Calculated properties

F occupying the oxygen site in underdense a-InGaZnO₄ (ρ = 5.53 g cm⁻³) (at an O site originally bonded to Ga at 1.87 Å, In at 2.11 Å, In at 2.24 Å, In at 2.42 Å) was studied in DFT-r2SCAN (remark: a learned potential made the glass; not checked against measurements; one site in one model; includes a lasting rearrangement of the glass), where its (+1/-1) level's depth below the conduction band minimum equals -1.12 eV.